Computed values

Formula & Symmetry & Case & Theory & Energy of formation with atoms fixed at their unrelaxed positions [eV] \\
\hline
In$_4$GeSb$_2$Te & I$\bar{4}$2m, tetragonal & V$_{\mathrm{Sb}}^{0}$ defect, Sb-rich & r²SCAN+rVV10 & 2.76 \\